DFT results

Crystal, Functional, Conduction band offset (In0.75Al0.125Ga0.125As relative to InP) [eV], Valence band offset (InP relative to In0.75Al0.125Ga0.125As) [eV], Calculated bandgap of InP [eV], Calculated bandgap of In0.75Al0.125Ga0.125As [eV]
InP–In0.75Al0.125Ga0.125As heterointerface on a (001) InP substrate, HSE06 + SOC, -0.296, -0.444, 1.38, 0.644